1. amorphous Al2O3 surface with an OH density of 7.2 nm⁻², reaction [CH3O3S]* + MoO2Cl2 → Cl* + [CH3O3S]MoO2Cl at a full inhibitor layer of methanesulfonic acid (bound by MeSO3H + OH* → CH3SO3* + H2O; 3.6 per nm²), cell footprint 1.11 nm²: ωB97M-V//r²SCAN+rVV10 (remark: not checked against measurements; from a constrained structure, not a true saddle; one patch of a glass that a learned potential made; the slab has a lower form; the true top may be higher) transition-state energy referenced to the reactants at infinite separation 0.03 eV, ΔE‡ (from the adsorbed state) 1.01 eV
2. pristine Ru(0001), reaction Ru(tmm)(CO)3 → Ru(tmm)(CO)2* + CO* (Ru(tmm)(CO)3 = tricarbonyl(trimethylenemethane)ruthenium) at a full inhibitor layer of benzaldehyde (bound by benzaldehyde → C7H5O* + ½ H2; 2.5 per nm²), less one molecule per cell,, cell footprint 1.57 nm²: rev-vdW-DF2//r²SCAN+rVV10 (remark: not checked against measurements; the inhibitors move aside, over an unknown barrier; the top may be a constrained point on the way into the layer) transition-state energy referenced to the reactants at infinite separation -0.14 eV, ETS(inhibited) − ETS(uninhibited), each at its best site 3.20 eV
3. pristine W(110), reaction [C5H14NSi]* + Mo(NtBu)2(NMe2)2 → NMe2* + [C5H14NSi]Mo(NtBu)2(NMe2)* (Mo(NtBu)2(NMe2)2 = bis(tert-butylimido)bis(dimethylamido)molybdenum) at a full inhibitor layer of (dimethylamino)trimethylsilane (bound by SiMe3(NMe2) → SiC5H14N* + ½ H2; 2.0 per nm²), cell footprint 1.48 nm²: r²SCAN+rVV10 (remark: not checked against measurements) transition-state energy referenced to the reactants at infinite separation 1.51 eV, ΔE‡ (from the adsorbed state) 2.21 eV, reaction energy before product desorption, relative to the separated reactants 0.08 eV
4. amorphous SiO2 surface with an OH density of 4.1 nm⁻², reaction O-H* + HfCp(NMe2)3 → O-Hf(C5H5)(NMe2)2* + HNMe2 (HfCp(NMe2)3 = (cyclopentadienyl)tris(dimethylamido)hafnium) at a full inhibitor layer of (dimethylamino)trimethylsilane (bound by SiMe3(NMe2) + H* → SiC3H9* + C2H7N; 2.8 per nm²), less one molecule per cell,, cell footprint 1.45 nm²: optB88-vdW//r²SCAN+rVV10 (remark: not checked against measurements; one patch of a glass that a learned potential made; the slab has a lower form) transition-state energy referenced to the reactants at infinite separation -0.82 eV, ΔE‡ (from the adsorbed state) 0.21 eV, ETS(inhibited) − ETS(uninhibited), each at its best site 1.09 eV, reaction energy before product desorption, relative to the separated reactants -1.24 eV, overall energy change of reaction from isolated reactants to isolated products -1.19 eV
5. amorphous HfO2 with 6.7 OH per nm², reaction O-H* + HfI4 → O-HfI3* + HI at a full inhibitor layer of butanethiol (bound by BuSH + OH* → C4H9S* + H2O; 3.3 per nm²), 1.19 nm² cell: r²SCAN+rVV10 (remark: not checked against measurements; one patch of a glass that a learned potential made) transition-state energy referenced to the reactants at infinite separation 0.25 eV, ΔE‡ (from the adsorbed state) 1.48 eV, ETS(inhibited) − ETS(uninhibited), each at its best site 2.39 eV, reaction energy before product desorption, relative to the separated reactants 0.06 eV, overall energy change of reaction from isolated reactants to isolated products 0.24 eV
6. amorphous Si3N4 with 4.3 NH2 and 4.3 NH per nm², reaction [C2H3O2]* + HfCp2Cl2 → Cl* + [C2H3O2]Hf(C5H5)2Cl (HfCp2Cl2 = dichlorobis(cyclopentadienyl)hafnium) at a full inhibitor layer of acetic acid (bound by AcOH + NH2* → C2H3O2* + NH3; 4.3 per nm²), 1.16 nm² cell: ωB97M-V//r²SCAN+rVV10 (remark: not checked against measurements; from a constrained structure, not a true saddle; its edge-sharing tetrahedra may be unusually reactive; one patch of a glass that a learned potential made; the slab has a lower form) transition-state energy referenced to the reactants at infinite separation 1.37 eV, ΔE‡ (from the adsorbed state) 2.46 eV